Simulation summary

- Ca2LaCu in P4mm, (110) surface, 7.6 Å film: PBEsol calculated band gap 0.00 eV
- TaNbNi in Fmmm, Pt substituting for Ni, 1 in 12: rev-vdW-DF2 DOS within ~0.4 eV of EF 0.989 states/eV per atom
- Cd2MnHgTe4 in Pmm2, Fe substitutional on Mn, 1 in 4: MACE-MPA-0+D3(BJ) (machine-learned potential) substitution energy E_sub 0.96 eV
- FeZn in P4/mmm, (110) slab, 10.7 Å film: r²SCAN mean nearest-neighbour (NN) spacing 2.511 Å, slab thickness between the outermost nuclei 9.092 Å, minimum interatomic distance 2.446 Å
- IrSiTe in P2_1/c: revTPSS calculated Eg (direct) 1.305 eV
- Fr6H2Br3F in Cm: PET-MAD-S 1.6 (machine-learned potential) isotropic shear modulus μ (Hill approximation) 5.01 GPa, VRH-averaged elastic modulus E 12.92 GPa, largest normal-mode wavenumber at the simulation cell's Brillouin-zone center 464.5 cm^-1, energy of mixing ΔE_mix (reference states: Fr3HF2 and Fr3HBr2, both in space group P-3m1) 15.30 meV per atom, Hill-averaged Poisson ratio 0.290, longitudinal sound speed in the polycrystalline material 1.744 km s⁻¹
- NbMnFeAl in F-43m, (110) slab, 6.2 Å film: PBEsol specific surface energy 2.59 J/m2
- Pt3Ga in I4/mcm, (101) slab, 4.5 Å film: r²SCAN (remark: doubtful) DOS within ~0.2 eV of EF 0.858 states/eV per atom
- NbMoN2 in P63/mmc: PET-MAD-S 1.6 (machine-learned potential) bulk elastic modulus 270 GPa
- TaMo4Se10 in P1, vanadium substitutional on Mo (site 3 of 4), 1 in 8: rVV10 substitution energy E_sub -0.06 eV
- TiPtCu2 in P2_1/m: PBEsol E_form -0.45 eV/atom
- Pd4Ag in R-3m, neutral Ag monovacancy, 35-atom cell, Pd-rich: MS0 (remark: doubtful: it includes the strain energy of another functional's geometry) formation energy 1.25 eV
- Mg5YAg6 in P2/m: PET-OMAD-S (machine-learned potential) E_form -0.24 eV/atom
- HfInSe2 in R3m: HSE06 calculated band gap 0.00 eV
- In4GaAs2Sb3 in Imm2, (100) slab, 6.7 Å film: mTASK ionization potential 4.67 eV
- MnFeNi2 in R3m, (11-20) slab, 4.9 Å film: r²SCAN (remark: doubtful) specific surface energy 2.08 J/m2
- HfPtPd2 in Cmcm, (001) slab, 9.2 Å film: HSE06 DOS within ~0.2 eV of EF 0.246 states/eV per atom
- WRuCu2Al6 in Amm2, (010) slab, 4.3 Å film: r2SCAN+SOC (remark: doubtful) DOS within ~0.2 eV of EF 0.398 states/eV per atom
- L21 TiCu2Al: LDA optical reflectivity at a wavelength of 589 nm 41.77 %, 589 nm refractive index 2.928, imaginary refractive index (589 nm) 2.165, 193 nm refractive index 1.276, imaginary refractive index (193 nm) 2.364
- ZrCuSi2 in P4/nmm, (100) surface, 3.7 Å film: PBEsol specific surface energy 1.92 J/m2
- In3PAs2 in P-3m1, (10-10) slab, 10.2 Å film: PBEsol (remark: doubtful) DOS within ~0.2 eV of EF 0.505 states/eV per atom
- NbCo2 in Fd-3m, Na substitutional on Nb, 1 in 8: MS-B86bl (remark: doubtful: it includes the strain energy of another functional's geometry) substitution energy E_sub 2.65 eV
- Ca2CdAs2 in Cmc21, (010) surface, 16.2 Å film: LDA CBM depth below vacuum 2.76 eV
- Cd5Zn2S7 in P1: r²SCAN a-axis length 4.034 Å, lattice parameter b 6.997 Å, c lattice constant 12.27 Å
- In8As3Sb5 in Cm, Si substitutional on As (site 2 of 3), 1 in 9: PBEsol substitution energy E_sub 1.18 eV
- BaPdSi3 in I4mm, Sb substitutional on Si (5-fold site), 1 in 15: r²SCAN a-axis length 4.463 Å, c lattice constant 10.27 Å, average of the 5 shortest interatomic distances from the doping site 2.830 Å, lattice volume change on a per-atom basis 2.517 %
- CaMgAgInSe4 in I-4: r²SCAN reciprocal of the direction-averaged inverse hole effective mass 0.743 m0, isotropic shear modulus μ (Hill approximation) 9.72 GPa, VRH-averaged elastic modulus E 27.17 GPa, energy of mixing ΔE_mix (reference states: Mg2AgInSe4 and Ca2AgInSe4, both in space group I-42m) -1.805 meV per atom, Hill-averaged Poisson ratio 0.398, longitudinal sound speed in the polycrystalline material 3.665 km s⁻¹
- KLiCu2Cl4 in I222, (001) surface, 4.0 Å film: HSE06 calculated Eg (direct) 4.348 eV
- Sn2Ge5Se2Te5 in Cm, neutral Ge monovacancy (site 1 of 5), 42-atom cell, from the pure elements: PBEsol (remark: doubtful) formation energy 0.58 eV
- Cd2Hg3Zn3Te8 in P-4, Sb substituting for Zn (site 2 of 2), 1 in 6: HSE06 (remark: doubtful: it includes the strain energy of another functional's geometry) substitution energy E_sub 2.99 eV
- PbTe2 in Pnnm, (001) surface, 9.5 Å film: SCAN CBM depth below vacuum 3.87 eV
- FeTi2O5 in Cmcm, (001) surface, 5.0 Å film: PBEsol specific surface energy 1.34 J/m2